{"compound": "La2SnI2", "space_group": "R-3m", "method": "r²SCAN+D3(BJ)", "electron band mass [mₑ]": 0.40}
{"compound": "Cu2Ni3Sn2", "space_group": "Cm", "system": "+1.5% shear strain between [100] and [010]", "method": "PET-OMat-S (machine-learned potential)", "ΔE vs. the undeformed cell [meV per atom]": 0.275, "shear stress [GPa]": 0.344}
{"compound": "C3H6N10Se3", "space_group": "P1", "system": "at 2 GPa", "method": "rVV10", "V/N [Å^3/atom]": 11}
{"compound": "MgGa2SnN4", "space_group": "Amm2", "method": "MS2", "remark": "doubtful: it includes the strain energy of another functional's geometry", "relative energy E_rel (reference: I-42m ordering) [meV per atom]": 58.84}
{"compound": "Ir3Se2Te4", "space_group": "C2/m", "system": "+0.75% uniaxial strain along [100]", "method": "hybrid DFT (HSE06)", "mean density of states in a window of roughly ±0.2 eV centred on E_F [states/eV per atom]": 0.146}
{"compound": "W2CoPd4Cu", "space_group": "P4/mmm", "method": "TM", "total magnetic moment per atom [μ_B/atom]": 0.4}
{"compound": "V8Pt", "space_group": "I4/mmm", "method": "DFT (LDA)", "remark": "doubtful: it includes the strain energy of another functional's geometry", "formation energy per atom [eV per atom]": -0.2}
{"compound": "TiTa2Al2", "space_group": "P4/mbm", "method": "MS-B86bl", "V/N [Å^3/atom]": 17}